| compound | case | theory | remark | areal density of contacts from the film's O to the electrode's Ni [per nm²] | shortest length of contacts from the film's O to the electrode's Ni [Å] | mean length of contacts from the film's O to the electrode's Ni [Å] | areal density of contacts from the film's Zr to the electrode's Ni [per nm²] | shortest length of contacts from the film's Zr to the electrode's Ni [Å] | mean length of contacts from the film's Zr to the electrode's Ni [Å] |
|---|---|---|---|---|---|---|---|---|---|
| MFM capacitor at 0 V (ferroelectric: Pca21 ZrO2 (111), both electrodes: Ni (111)) | 6 cation planes thick, fcc Ni strained to fit the film, abrupt single-domain model, polarization counted from cubic fluorite, at the interface that the polarization points toward | r²SCAN+rVV10 | not checked against measurements | 10.9 | 1.97 | 2.03 | 32.8 | 2.75 | 3.09 |